Calculated properties

At the r2SCAN+rVV10 level, a free-standing (101) film of 8 cation layers cut from polar orthorhombic (Pca21) Hf0.5Zr0.5O2 (polar axis c, Hf and Zr in alternate planes, with 3 × (O replaced by 2 F) on each face per 37 Å² cell) (remark: not checked against measurements) shows a bulk-normalized polar displacement at the slab center (component along the bulk polarization) of 67 %, a magnitude of the in-plane cation off-centering relative to the anions at the slab center of 0.172 Å and a polar displacement of cations relative to anions at the film center, toward the positive surface of 0.103 Å. According to r2SCAN+rVV10, an unsupported (111) nanosheet comprising 5 cationic layers of orthorhombic Pca21-HfO2 (polar axis c, with 1 HF taken up on each face per 45 Å² cell) (remark: not checked against measurements) has a bulk-normalized polar displacement at the slab center (component along the bulk polarization) of 73 %, a magnitude of the in-plane cation off-centering relative to the anions at the slab center of 0.212 Å and a polar displacement of cations relative to anions at the film center, toward the positive surface of 0.066 Å. At the r2SCAN+rVV10 level, an unsupported (011) nanosheet comprising 8 cationic layers of orthorhombic Pca21-ZrO2 (polar axis c, with 1 × (F⁻ added on the positive face and O replaced by F on the negative face) per 38 Å² cell) (remark: not checked against measurements) shows a bulk-normalized polar displacement at the slab center (component along the bulk polarization) of 106 %, a magnitude of the in-plane cation off-centering relative to the anions at the slab center of 0.216 Å and a polar displacement of cations relative to anions at the film center, toward the positive surface of 0.218 Å. At the r2SCAN+rVV10 level, a wurtzite ZnO (0001) slab model (space group P63mc, 3 cation layers, no substrate) (2×2 cell, with 2 × (OH⁻ added on the positive face and H⁺ added on the negative face) per 36 Å² cell) (remark: not checked against measurements) shows a bulk-normalized polar displacement at the slab center (component along the bulk polarization) of 103 %, a magnitude of the in-plane cation off-centering relative to the anions at the slab center of 0.011 Å and a polar displacement of cations relative to anions at the film center, toward the positive surface of 0.643 Å. According to r2SCAN+rVV10, a wurtzite AlN (0001) slab model (space group P63mc, 10 cation layers, no substrate) (2×2 cell, with 1 × (N³⁻ added on the positive face and N³⁻ taken off on the negative face) per 33 Å² cell) (remark: not checked against measurements) has a bulk-normalized polar displacement at the slab center (component along the bulk polarization) of 99 %, a magnitude of the in-plane cation off-centering relative to the anions at the slab center of 0.000 Å and a polar displacement of cations relative to anions at the film center, toward the positive surface of 0.584 Å. At the r2SCAN+rVV10 level, a wurtzite GaN (11-20) slab model (space group P63mc, 3 cation layers, no substrate) (bare) (remark: not checked against measurements) shows a bulk-normalized polar displacement at the slab center (component along the bulk polarization) of 110 %, a magnitude of the in-plane cation off-centering relative to the anions at the slab center of 0.704 Å and a magnitude of the out-of-plane cation–anion polar displacement at the film center of 0.000 Å.